Simulation summary

| compound | space group | method | Bader volume averaged over Li sites [Å³] | Bader volume averaged over Co sites [Å³] | Bader volume averaged over S sites [Å³] |
|---|---|---|---|---|---|
| LiCoS2 | P-3m1 | r2SCAN meta-GGA | 3.5 | 9.1 | 22.1 |